DFT results

C28H26Mn2N4O10(110) surface [P-1], H termination above MnCH, from the bulk band edges | HSE | ionization potential 6.3 eV
AgCu2PS4 [I-42m], N on S's site, in the growth that favours it most | r2SCAN with HSE06 band edges (remark: further charges may be stable) | formation energy with Fermi level in mid gap 1.59 eV